DFT results

thallium hafnium nitride Tl₂Hf₇N₆ (R3̄m) | DFT (r2SCAN) | atomic volume 14 Å3/atom
Ac2O2Te (I4/mmm) | r²SCAN+rVV10 | atomic volume 24 Å3/atom
yttrium palladium oxide YPd₆O₈ (Fm3̄m) | DFT (r2SCAN) | atomic volume 15 Å3/atom
BeAlGeN3 (P21) | HSEsol | atomic volume 9 Å3/atom